Calculated properties

Q: What does EAM (force field) give for rhombohedral Ni$_2$Fe$_3$ [R$\bar{3}$m, rhombohedral]?
A: The atomic volume is 11.2 Å³ per atom.

Task: estimate the PBEsol result for orthorhombic ordered ThSi$_{0.5}$Ge$_{0.5}$ [Pmc2$_1$, orthorhombic].
Answer: atomic volume 24.2 Å³ per atom

Q: What does PBE give for NaCl-type BaO?
A: The atomic volume is 21.6 Å³ per atom.

Task: estimate the SevenNet-l3i5 (machine-learned potential) result for rhombohedral Ti$_2$NO [R$\bar{3}$m, rhombohedral].
Answer: atomic volume 10.0 Å³ per atom